DFT results

the reaction HCHO* → HCO* + H* on Rh(111) precovered with 2.5 Me-amd per nm², 1.57 nm² cell, Me-amd: N,N'-dimethylacetamidinate by r2SCAN+rVV10//rev-vdW-DF2 (remark: not checked against measurements; the slab's lower magnetic state isn't used) => ΔE of reaction with adsorbates at infinite separation -0.61 eV
CH3CH2C–H bond-breaking step CH3CH2CH* → CH3CH2C* + H* on Al-terminated D023-ZrAl3(110) by optB88-vdW//rev-vdW-DF2 (remark: not checked against measurements) => ΔE of reaction with adsorbates at infinite separation 0.55 eV
the reaction Al(Me-amd)(CH3)* → Al(CH3)* + Me-amd* on Co(0001), Me-amd: N,N'-dimethylacetamidinate by RPBE//rev-vdW-DF2 (remark: this method puts whole depositions too far uphill) => ΔE of reaction with adsorbates at infinite separation 0.19 eV
InF3(01-12) surface, ligand transfer F* + BCl3 → Cl* + BFCl2, which hands Cl to a top In atom (originally bonded to 6 F; already with 2 Cl in place of as many F), periodic surface cell, 1.17 nm² in area by rev-vdW-DF2//r2SCAN+rVV10 (remark: not checked against measurements; a state may be metastable) => E_rxn for the most stable form of the surface found, isolated reactants to isolated products -0.51 eV
reaction Al(N(CH3)2)Cl2* → AlCl2* + N(CH3)2* on Al/Cu-terminated θ-CuAl2(101) by rev-vdW-DF2 (remark: this method puts whole depositions too far uphill) => ΔE of reaction with adsorbates at infinite separation 0.45 eV
amorphous SiOC (9 at.% C, no H, modeled as Si42C10O64), reaction Si-O + HBr → Si-Br + H-O of one molecule with one Si-O bond, at one Si–O–Si linkage of 125°, 1.68 Å breaking bond selected for a low-energy saddle point, target Si bonded to 3 O and 1 C, leaving O to 2 Si by rev-vdW-DF2 on r2SCAN+rVV10 geometries (remark: the same calculation in r2SCAN+rVV10 missed its lab check on reaction energies; the glass is a bond-switching model) => product-state energy with the free molecule plus empty glass as the zero of energy (negative = more stable) -0.64 eV
the reaction SiH2I2* → SiHI2* + H* on Si-terminated CoSi2(111) precovered with 6.3 I per nm², 1.12 nm² cell by r2SCAN+rVV10//rev-vdW-DF2 (remark: not checked against measurements; the layer rearranges into a lower form than its reference; the layer has a lower arrangement that the search missed) => ΔE of reaction with adsorbates at infinite separation -0.13 eV
surface reaction CHC(O)CC(CH)O_ads → CHC(O)CCO_ads + CH_ads over Ir(100) by optB88-vdW//rev-vdW-DF2 (remark: not checked against measurements) => ΔE of reaction with adsorbates at infinite separation -0.07 eV
glassy GeSe, reaction Ge-Ge + H2S → Ge-SH + H-Ge of one molecule with one Ge-Ge bond, for a typical Ge–Ge bond of 2.72 Å, with 2 Se and 1 Ge neighbors on the attacked atom and 2 Se and 2 Ge on the leaving atom, whose other bonds make angles of 114°, 115° and 127° with this bond by PBE0-D3(BJ) on r2SCAN+rVV10 geometries (remark: the same calculation in r2SCAN+rVV10 missed its lab check on reaction energies; a learned potential made the glass; other bonds change too; includes a lasting rearrangement of the glass) => product-state energy with the free molecule plus empty glass as the zero of energy (negative = more stable) 0.63 eV
reaction Al(C2H5)(dmap)* → Al(dmap)* + C2H5* on Al-terminated Ni2Al3(10-11), dmap: 1-dimethylamino-2-propoxide by r2SCAN+rVV10//rev-vdW-DF2 (remark: this method puts whole depositions too far uphill) => ΔE of reaction with adsorbates at infinite separation -0.07 eV
the reaction Si3H8* → SiH3SiH2SiH2* + H* on Si-terminated C54-TiSi2(111) precovered with 5.9 I per nm², 1.36 nm² cell by RPBE//rev-vdW-DF2 (remark: not checked against measurements; it may split as it lands; the surface itself rearranges; an adsorbed state may be short-lived; the layer has a lower arrangement that the search missed) => ΔE of reaction with adsorbates at infinite separation 0.55 eV
reaction Ti(NH3)CpCl* → Ti(NH2)CpCl* + H* on N/Ti-terminated TiN(100) by rev-vdW-DF2 (remark: this method puts whole depositions too far uphill) => ΔE of reaction with adsorbates at infinite separation -0.64 eV
elementary step SiF3I* + * → SiF3* + I* on Mo5Si3(110) with Si termination by RPBE//rev-vdW-DF2 (remark: not checked against measurements) => ΔE of reaction with adsorbates at infinite separation -1.64 eV
glassy As2Se3, reaction As-Se + H2 → As-H + H-Se of one molecule with one As-Se bond, one typical bond, r = 2.42 Å, θ(As–Se–As) = 91°, nearest neighbors of attacked As: 3 Se, of leaving Se: 2 As by rev-vdW-DF2 on r2SCAN+rVV10 geometries (remark: the same calculation in r2SCAN+rVV10 missed its lab check on reaction energies; a learned potential made the glass; the attacked bond doesn't fully break) => product-state energy with the free molecule plus empty glass as the zero of energy (negative = more stable) 0.91 eV
hydroxylated β-Ga2O3(010), with 5.8 terminal OH and 5.8 bridging OH per nm², reaction O-H* + Ga(NMe2)3 → O-Ga(NMe2)2* + HNMe2 (first ligand exchange), 1.37 nm² cell by r2SCAN+rVV10 (remark: not checked against measurements; other bonds change too) => energy change from separated reactants to products still adsorbed on the surface -1.92 eV
the reaction MoI2* → MoI* + I* on Mo/Si-terminated tetragonal MoSi2(110) by rev-vdW-DF2 (remark: this method puts whole depositions too far uphill) => ΔE of reaction with adsorbates at infinite separation 0.67 eV